Relaxed structures from a DFT study of the aqueous cleavage of the Ga-O bond of GaF2(H2O)-OGa(OH)2(H2O) (a cluster model of Ga2O3) by H2O2 (keeping its O-O bond); 3 further explicit waters

They can include metastable forms and fragments. Learned potentials proposed many of the starting structures.

An intermediate (2 F, 2 Ga, 14 H and 10 O atoms, singlet), relaxed in B3LYP-D4 in a continuum of water:
28
pbc="F F F"
O -0.798 -1.404 1.769
Ga 0.955 -1.209 1.135
O 0.506 -2.482 -0.444
O 2.427 -2.165 1.681
O 0.996 0.18 -0.182
Ga -0.527 0.81 -1.301
O -1.945 0.033 -0.04
F -0.569 2.447 -0.368
F -1.907 1.282 -2.509
O -0.285 -0.883 -2.279
O -1.523 -1.312 -2.912
O -0.294 2.213 2.265
O 1.447 0.259 2.534
O 0.904 1.718 -2.552
H -0.91 -1.003 2.644
H 0.132 -1.938 -1.228
H 2.52 -2.975 1.16
H -1.575 -0.544 0.717
H -2.58 -0.524 -0.519
H 1.554 0.925 0.086
H -0.165 -3.144 -0.215
H -1.965 -0.449 -3.074
H -0.401 2.344 1.29
H -0.016 3.073 2.614
H 1.474 -0.049 3.454
H 0.8 1.031 2.501
H 0.634 2.587 -2.895
H 1.111 1.179 -3.335

An intermediate (2 F, 2 Ga, 14 H and 10 O atoms, singlet), relaxed in B3LYP-D4 in a continuum of water:
28
pbc="F F F"
O 1.612 2.433 -1.275
Ga 0.563 0.932 -1.514
O -1.237 1.392 -1.486
O 0.843 -0.185 -2.96
O 0.711 -0.153 0.045
Ga -0.467 -0.698 1.515
O 0.188 0.871 2.588
F -1.604 -1.222 2.885
F 0.908 -1.893 2.054
O -1.158 -2.353 0.326
O -0.545 -3.592 0.737
O 1.258 2.918 1.369
O -1.984 0.343 0.7
O -0.567 -2.347 -2.178
H 1.465 2.773 0.406
H -2.801 -0.169 0.594
H 1.779 -0.395 -3.1
H 0.603 1.651 2.089
H 2.537 2.287 -1.526
H 1.532 -0.666 0.088
H -0.911 -2.29 -0.67
H 0.203 -3.245 1.287
H 2.102 3.157 1.783
H -0.463 1.24 3.206
H -1.383 2.349 -1.526
H -1.778 0.797 -0.199
H -1.372 -2.362 -2.718
H -0.033 -1.576 -2.519

The products' complex (2 F, 2 Ga, 14 H and 10 O atoms, singlet), relaxed in B3LYP-D4 in a continuum of water:
28
pbc="F F F"
O 2.574 0.87 3.406
Ga 1.258 0.761 2.14
O 1.08 -1.081 1.541
O 1.659 1.781 0.641
O -0.513 1.058 2.594
Ga -1.011 -0.174 -1.622
O -0.293 1.612 -1.006
F 0.689 -0.938 -1.924
F -1.205 0.491 -3.346
O -1.067 -0.978 0.162
O -2.07 -0.411 1.046
O -2.935 0.511 -1.201
O -1.946 -1.926 -2.322
O 2.719 -1.673 -0.419
H 2.356 0.355 4.197
H 1.806 -1.341 0.893
H 0.526 1.657 -0.389
H 2.53 1.583 0.265
H -0.123 2.207 -1.754
H -0.731 2 2.661
H 0.217 -1.123 0.984
H -1.532 0.215 1.626
H -3.045 1.464 -1.35
H -2.954 0.373 -0.217
H -1.714 -2.157 -3.237
H -1.747 -2.714 -1.789
H 2.026 -1.383 -1.064
H 3.445 -1.038 -0.518

The reactants' complex (2 F, 2 Ga, 14 H and 10 O atoms, singlet), relaxed in B3LYP-D4 in a continuum of water:
28
pbc="F F F"
O 1.836 1.809 -2.5
Ga 0.515 0.907 -1.6
O -0.67 2.105 -0.797
O -0.373 -0.417 -2.551
O 1.175 0.031 -0.04
Ga 0.308 -0.384 1.703
O 2.091 0.321 2.557
F -0.275 -0.604 3.451
F 0.99 -2.148 1.53
O -0.775 -2.581 -1.17
O 0.519 -3.154 -0.887
O -2.978 0.881 -0.165
O -0.387 1.536 1.724
O -1.432 -0.978 0.906
H -3.431 0.52 -0.942
H -0.495 1.913 0.792
H -0.053 -0.508 -3.461
H 2.33 -0.117 3.392
H 2.285 1.242 -3.145
H 1.766 -0.702 -0.272
H -0.561 -1.787 -1.766
H 0.721 -2.809 0.022
H -2.228 1.422 -0.523
H 2.872 0.255 1.982
H -0.623 3.007 -1.147
H 0.199 2.14 2.207
H -2.046 -0.274 0.532
H -1.281 -1.624 0.167
